formula & case & method & remark & result \\
\hline
amorphous Ta2O5 with 4.7 OH per nm² & reaction C3H9OSi* + H2O → C3H10OSi + OH* at a full inhibitor layer of (dimethylamino)trimethylsilane (bound by SiMe3(NMe2) + H* → SiC3H9* + C2H7N; 3.9 per nm²), 1.27 nm² cell & r2SCAN+rVV10 & one patch of a glass that a learned potential made; the slab has a lower form & d$_{TS}$(H–O) of the bond formed in the reaction 1.13 Å; d$_{TS}$(O–Ta) of the bond formed in the reaction 2.08 Å; O–H separation at the saddle point for the bond that breaks 1.29 Å; O–Ta separation at the saddle point for the bond that breaks 2.16 Å; lower bound on the saddle-point imaginary frequency 541 1/cm; zero-point vibrational energy (ZPVE) correction to the transition-state energy vs separated reactants -0.02 eV \\
interstitial S in the Rh(111) subsurface & 1.8 × 10¹⁴ S atoms/cm², most stable position down to a depth of 2.15 Å & rev-vdW-DF2 & a host atom moved far off its site & S height above the topmost atoms of the clean surface -0.24 Å; closest sulfur–rhodium contact distance 2.09 Å; S Bader charge -0.20 e \\
Pt + Bi system (two neutral atoms in free space) & lowest-lying state found, measured from the free-atom dissociation limit & scalar-relativistic LDA & not checked against measurements & interaction energy ΔE$_{int}$ at 0.45 Å 8337.5 eV; interaction energy ΔE$_{int}$ at 0.5 Å 5811.6 eV; interaction energy ΔE$_{int}$ at 0.6 Å 3069.1 eV; interaction energy ΔE$_{int}$ at 0.7 Å 1740.5 eV; interaction energy ΔE$_{int}$ at 0.8 Å 1026.7 eV; interaction energy ΔE$_{int}$ at 0.9 Å 626.3 eV \\
amorphous Ga$_{2}$O$_{3}$ (a-Ga$_{2}$O$_{3}$) & O atom (bonded to 3 Ga at 1.80 to 2.02 Å), defect-free quenched configuration #3 & r2SCAN with semicore states & such values missed their lab check; a learned potential made the glass & oxygen-17 quadrupolar coupling C_Q 5.13 MHz \\